| crystal | space group | theory | calculated band gap [eV] |
|---|---|---|---|
| BiFrCl14 | P1, triclinic | HSE | 3.5 |